DFT results

Formula, Symmetry, System, Functional, Remark, Surface energy per unit area [J m-2]
Ca4IrZn, C2/c, "(001) slab, 8.2 Å thin film", PBEsol, -, 0.8
PuRh3, Pm-3m, "(111) slab, 6.8 Å thin film", r²SCAN, doubtful, 1.9
HfNb2N, P4/nmm, "(100) slab, 4.9 Å thin film", HSE06, doubtful: it includes the strain energy of another functional's geometry, 2.4
IrCo2Al4, R-3m, "(0001) surface, 19.4 Å film", rev-vdW-DF2, doubtful: it includes the strain energy of another functional's geometry, 1.9
Rb2HgO2, I4/mmm, "(110) slab, 8.7 Å thin film", r2SCAN+D4, -, 0.2
LiCrGe2O6, C2/c, "(010) surface, 8.5 Å film", PBEsol, -, 1.7
Zr2CoNiSb2, I-42d, "(110) slab, 4.3 Å thin film", r²SCAN, -, 1.5
YbB6, Pm-3m, "(110) slab, 11.6 Å thin film", r²SCAN, -, 3.3
TaNb2W3, P4/mmm, "(110) surface, 6.8 Å film", LDA, doubtful: it includes the strain energy of another functional's geometry, 3.4
MnCo, Pmma, "(100) slab, 5.8 Å thin film", r²SCAN, doubtful, 1.2
LaPt2Ga, P63/mmc, "(10-10) slab, 15.2 Å thin film", PET-OMAD-S (machine-learned potential), -, 1.4
RuNiAl, Cmcm, "(001) slab, 5.7 Å thin film", PBEsol, -, 2.3
SnSi8C, R3m, "(11-20) slab, 3.8 Å thin film", PET-MAD-S 1.6 (machine-learned potential), -, 0.8
Ta2V2CN3, P3m1, "(11-20) slab, 4.7 Å thin film", HSE06, doubtful: it includes the strain energy of another functional's geometry, 1.2
InAl2As3, Cc, "(010) slab, 12.3 Å thin film", PBEsol, -, 0.7
Y2SSeH2, P-3m1, "(11-20) surface, 7.5 Å film", WC, doubtful: it includes the strain energy of another functional's geometry, 1.1
MgNiIn, Pnma, "(010) slab, 6.4 Å thin film", r²SCAN, -, 1.1
CoAl6Ge2, P-62m, "(10-10) slab, 11.5 Å thin film", PBEsol, -, 0.9
Ag6InAl, R-3, "(11-20) surface, 11.5 Å film", r2SCAN+SOC, -, 0.8
Mg2Pd2In3, C2/m, "(100) slab, 13.7 Å thin film", vdW-DF-cx, doubtful: it includes the strain energy of another functional's geometry, 1.1
Fe2CoNi3, P-3m1, "(11-20) slab, 6.2 Å thin film", MACE-MPA-0 (machine-learned potential), -, 2.5
BaLaPd2Ga2, P-3m1, "(11-20) slab, 9.0 Å thin film", PBEsol, -, 0.9
Li2PbO3, C2/c, "(010) slab, 9.3 Å thin film", PBEsol, -, 1.4
Sr3Co2O4Cl2, I4/mmm, "(101) slab, 3.8 Å thin film", r²SCAN, -, 0.8